First-principles data

monoclinic CoAgTe₄ (P2/m) by GGA-PBEsol → lowest optical phonon frequency at Γ (imaginary shown as negative) 63.15 cm^-1